Computed values

amorphous-phase Ga$_2$O$_3$, Ga atom (neighbours O at 1.89, 1.91, 1.97 and 2.07 Å; H at 1.60 Å; nearest metal Ga at 2.93 Å; 1.6 Å from the defect) at an O vacancy holding two H (charge 0; as two H on metals; the missing O was bonded to 3 Ga; nearest metals Ga at 1.7 Å, Ga at 1.9 Å, Ga at 2.1 Å, Ga at 2.9 Å and Ga at 3.2 Å) by r²SCAN (remark: such values missed their lab check; a learned potential made the glass) -> quadrupole coupling C_Q of ⁷¹Ga -19.2 MHz, field-gradient asymmetry η 0.49